- bare Pt(111), reaction MoOCl4 → MoOCl3* + Cl* (dissociative adsorption), 1.07 nm² cell: r²SCAN+rVV10 (remark: its electronic state is in doubt; the saddle covers only a later part of the step) net Bader charge of the reacting Mo atom at the saddle point 2.06 e, net Bader charge of the reacting Cl atom at the saddle point -0.38 e